Simulation summary

## intermetallic La5Ru2Sn (space group #140), (110) facet, outermost layer a half-occupied layer of La4Ru2, subsurface Ru
r2SCAN results
work function: 2.58 eV

## intermetallic CeGa6 (space group #125), (100) facet, outermost layer 2 Ga, subsurface 2 Ga
r2SCAN results
work function: 4.20 eV

## La3Ag4Si4 (lanthanum silver silicide) (space group #71), (100) facet, outermost layer La3Ag4Si4, subsurface La3Ag4Si4
r2SCAN results
work function: 3.67 eV

## alpha-PdSn2, (101) facet, outermost layer Pd, subsurface Pd
r2SCAN results
work function: 4.43 eV